Simulation summary

crystal, space group, system, method, remark, result
NiAl₂B₂, P4/mbm, -, HSE, doubtful: it includes the strain energy of another functional's geometry, formation enthalpy -0.18 eV per atom
(11-20)-oriented ordered Mg₀.₂Cd₀.₈Se₀.₄Te₀.₆ surface, R3m, d_slab = 6.7 Å, HSE, -, calculated energy gap 2.37 eV